DFT results

formula & symmetry & system & functional & result \\
\hline
2H-MoTe2 & P63/mmc & light: 520, lifetime: 1, gap: G0W0, bands: semilocal & AMSET (on r2SCAN's bands) & electron mobility (μe) of the cell's absorber 598.6 cm² V⁻¹ s⁻¹; hole mobility (μh) of the cell's absorber 138.8 cm² V⁻¹ s⁻¹ \\
L12 MnNi3 & Pm-3m & - & r²SCAN & modulus of rigidity (G) 100 GPa; Young's modulus (Y) 256 GPa \\
CaCu5-type ThNi₅ (202̄1) surface & - & - & r²SCAN & work function Φ 3.87 eV \\
perovskite InCrO₃ & - & - & r2SCAN+U & magnetization M 0.00 μB/atom \\
KBaI₃ & No. 161 & - & r2SCAN+rVV10 & modulus of rigidity (G) 3 GPa; Young's modulus (Y) 8 GPa \\
ZrTaC₂ & No. 166 & - & the RPA on formation and cohesion (on r2SCAN's orbitals) & E_coh (RPA) 7.98 eV per atom \\
Sc₃Fe₂Si₃ (010) surface & No. 63 & - & r²SCAN & surface energy σ 1.32 J m⁻² \\
V₅Cr₄Ru & No. 166 & - & r²SCAN & bulk elastic modulus 151 GPa \\